Nb4CrCuB4 [P4/m]
functional: HSE06 hybrid DFT
N(E) within ~0.2 eV of EF: 0.166 states/eV per atom

Mg2RhAl3 [R-3m], at 10 GPa
functional: r2SCAN+SOC
N(E) within ~0.2 eV of EF: 0.287 states/eV per atom